{"compound": "Ca2Pt4AlSn3", "space_group": "P-4m2, #115", "method": "r2SCAN", "mean Ca Bader volume [Å3]": 14.5, "mean Pt Bader volume [Å3]": 28.4, "mean Al Bader volume [Å3]": 8.8, "mean Sn Bader volume [Å3]": 20.6}
{"compound": "ordered Cs0.5Li0.5RuO4", "space_group": "C2/m, #12", "method": "r2SCAN", "NN Ru–O separation [Å]": 1.71, "NN Li–O separation [Å]": 2.04, "NN Cs–O separation [Å]": 3.12}
{"compound": "ZrMoP", "space_group": "Pnma, #62", "method": "r2SCAN", "interband ε_2 at 3 eV": 20, "interband ε_2 at 5 eV": 11}
{"compound": "LaMg9Ag2", "space_group": "I41/amd, #141", "method": "r2SCAN", "width of the hyperbolic region [eV]": 0.00, "average interband ε₂ between 800 and 2500 nm": 59}
{"compound": "Mn6NiPdN2", "space_group": "P4/mmm, #123", "method": "r2SCAN", "saturation magnetic polarisation J_s [T]": 0.027, "spin polarization at E_F [%]": -2}
{"compound": "BaGaPaO5", "space_group": "C2/c, #15", "method": "HSE06", "calculated smallest valence-to-conduction band separation at the same k-point [eV]": 5.32, "calculated E_gap with SO coupling [eV]": 5.01, "calculated E_g^dir (with SOC) [eV]": 5.03}
{"compound": "Ca2Ni3GaGe4", "space_group": "P-4m2, #115", "method": "r2SCAN", "V/N [A^3/atom]": 17}
{"compound": "Tl2Hg2PdCl8", "space_group": "C2/m, #12", "method": "r2SCAN+rVV10", "average Tl Bader charge [e]": 0.78, "average Hg Bader charge [e]": 0.90, "average Pd Bader charge [e]": 0.67, "average Cl Bader charge [e]": -0.50}
{"compound": "Ag2AuV3S6", "space_group": "P-62m, #189", "method": "r2SCAN", "plasma energy ħω_p [eV]": 0.44, "Fermi velocity v_F (rms) [×10⁵ m/s]": 1.61, "ρ·λ [×10⁻¹⁶ Ω m²]": 472, "smallest principal plasma frequency [eV]": 0.32, "largest intraband plasma frequency [eV]": 0.61, "ρλ product along the best axis [×10⁻¹⁶ Ω m²]": 267}
{"compound": "Yb2RhWO6", "space_group": "C2/m", "method": "r2SCAN+U", "E above hull [meV atom⁻¹]": 251, "density ρ [g cm⁻³]": 9.71}
{"compound": "K5AuAs2", "space_group": "P63/mmc, #194", "method": "r2SCAN+rVV10", "remark": "elastically unstable", "density ρ [g cm⁻³]": 3.36}
{"compound": "ordered K0.5Na0.5InBr4", "space_group": "I-4m2, #119", "method": "r2SCAN + spin-orbit coupling", "valence-band spin splitting [meV]": 0.00, "conduction-electron spin splitting [meV]": 0.00}
{"compound": "La4SnPS2", "space_group": "P2/m, #10", "method": "r2SCAN+rVV10", "modulus of rigidity (G) [GPa]": 39.5, "elastic modulus (E) [GPa]": 99.7, "Poisson's ratio (μ)": 0.26, "density ρ [g cm⁻³]": 5.61, "B [GPa]": 69.6, "universal anisotropic index": 1.3}
{"compound": "HfNiAu", "space_group": "I4mm, #107", "method": "r2SCAN", "absolute value of the nuclear quadrupole coupling constant of nickel [MHz]": 13.2, "max. NQR freq. (Ni) [MHz]": 6.60}
{"compound": "ordered Ba0.5Sr0.5Au2", "space_group": "P6/mmm, #191", "method": "r2SCAN", "formation energy [eV per atom]": -0.8}
{"compound": "Mn2VF6", "space_group": "P42/mnm, #136", "method": "r2SCAN + spin-orbit coupling", "magnetic anisotropy constant K [MJ/m³]": 0.28, "magneto-crystalline anisotropy energy E_MCA [meV per magnetic atom]": 0.067}
{"compound": "Y8GeSe3S4", "space_group": "R-3m, #166", "method": "r2SCAN", "normalized first moment of the occupied Se 4p projected density of states about E_F [eV]": -4.97, "number of 3p electrons per sulfur atom in filled states": 4.6, "normalized first moment of the occupied S 3p projected density of states about E_F [eV]": -5.55}
{"compound": "Cs2CuU3O12", "space_group": "R-3m, #166", "method": "r2SCAN", "saturation magnetic polarisation J_s [T]": 0.059, "spin polarization at E_F [%]": 38}
{"compound": "Sr2ZnGa", "space_group": "P21/m, #11", "method": "r2SCAN", "real permittivity ε′ at 633 nm": -3.8, "imaginary part of the dielectric constant at a wavelength of 633 nm": 9.7}
{"compound": "AgAu5Zn6", "space_group": "Cmmm, #65", "method": "r2SCAN", "D(E_F) [per eV per atom]": 0.23}
{"compound": "Sr2IrAuC", "space_group": "P4/mmm", "method": "r2SCAN", "elastic constant C11 [GPa]": 119, "elastic constant C12 [GPa]": 26.1, "elastic constant C13 [GPa]": 20.0, "elastic constant C33 [GPa]": 372, "elastic constant C44 [GPa]": 15.5, "elastic constant C66 [GPa]": 26.8}
{"compound": "Ba3Rh4Zn2", "space_group": "C2/m, #12", "method": "r2SCAN", "elastic constant C44 [GPa]": 17.3, "elastic constant C55 [GPa]": 18.6, "elastic constant C66 [GPa]": 13.4, "elastic constant C15 [GPa]": -8.1, "elastic constant C25 [GPa]": 9.3, "elastic constant C35 [GPa]": 5.6}
{"compound": "MgMn3Pd4", "space_group": "Fmmm, #69", "method": "r2SCAN", "absolute value of the nuclear quadrupole coupling constant of palladium [MHz]": 68.6, "max. NQR freq. (Pd) [MHz]": 20.6}
{"compound": "RbHSeO4", "space_group": "P212121", "method": "r2SCAN", "calculated smallest valence-to-conduction band separation at the same k-point [eV]": 4.71}